First-principles data

At the r2SCAN level, MnFe14Al (Cmmm) shows a magnetic moment per atom of 2.46 μB/atom.

At the r2SCAN level, the (021) face of MnMoN2 (Pbcm) (remark: perhaps lowered by a distortion) shows a surface energy γ of 2.21 J m⁻².

At the r2SCAN level, the (121) surface of Nd3GdAl4O12 (Pm) shows a surface energy γ of 1.61 J m⁻².

At the r2SCAN level, monoclinic Rb2MoO4 shows a bulk modulus K of 29 GPa.

According to an optimally tuned hybrid (PBE-based), In2Ga4O9 (C2/m) has a tuned short-range exact-exchange mixing parameter of 27.8 % and a Wannier spread Ω of the orbital used for tuning of 0.92 Å².

According to r2SCAN, with independent particles, Tm4ZrN5 (C2/m) has an imaginary refractive index k of the film at 193 nm of 1.13, a n_film(193 nm) of 2.47 and a thickness giving an optical density (OD) of 3 at a wavelength of 193 nm of 91 nm.

At the r2SCAN+rVV10, with independent particles level, CoPdSb2 (P-3m1) shows an imaginary refractive index k of the film at 193 nm of 1.95 and a n_film(193 nm) of 1.27.

At the r2SCAN level, Ni19Ge12 (C2) shows a bulk modulus K of 172 GPa.